Calculations on the (110) surface of Fe2TcAl (Fm-3m) with r2SCAN yield a surface energy per unit area of 2.17 J m⁻².